Formula; System; Method; Remark; Result
thermal-mode ALD Mo on Mo(110) (precursor: Mo(CO)₆, co-reactant: CH₃CH(CH₃)OH); doses: 10 Pa for 2 s then 100 Pa for 10 s, with 5 s purges; a mean-field microkinetic model on r²SCAN+rVV10//rev-vdW-DF2 (worse than guessing on published processes); "this model missed its lab check; the model has no sink for the precursor's carbon, so any that stays limits growth; saturation is unsure, as dense layers rebuild the surface; unlimited, CVD-like growth from an endless supply of gas, with solid C favoured; the precursor alone deposits more if its residues can form a compound"; net Mo GPC at 400 °C 150 atoms/nm²
thermal atomic layer deposition of Mo₃Si from MoF₅, followed by SiHCl₃ and then H₂, on the Si-terminated Mo₃Si(110) surface; doses: 10 Pa for 2 s then 100 Pa for 10 s then 100 Pa for 10 s, with 5 s purges; a mean-field microkinetic model on rev-vdW-DF2 (worse than guessing on published processes); "this model missed its lab check; growth from the precursor alone may be false; some by-products' volatility is assumed; saturation is unsure, as dense layers rebuild the surface; self-limited growth, off the film's composition; the amount may depend on the film's assumed reach"; "net Mo GPC at 400 °C 9.6 atoms/nm²; net Si GPC at 400 °C 18 atoms/nm²"
thermal AB-cycle ALD of MoSi₂ (A = MoCl₅, B = SiH₃CH₃) on Si-terminated tetragonal MoSi₂(112); doses: 10 Pa for 2 s then 100 Pa for 10 s, with 5 s purges; a mean-field microkinetic model on rev-vdW-DF2 (worse than guessing on published processes); "this model missed its lab check; some by-products' volatility is assumed; saturation is unsure, as dense layers rebuild the surface; etching, with solid C favoured; that may be false, as this functional puts deposition too far uphill; the amount may depend on the film's assumed reach"; "net Mo GPC at 300 °C -5.0 atoms/nm²; net Si GPC at 300 °C -10 atoms/nm²; net Mo GPC at 400 °C -5.0 atoms/nm²; net Si GPC at 400 °C -10 atoms/nm²"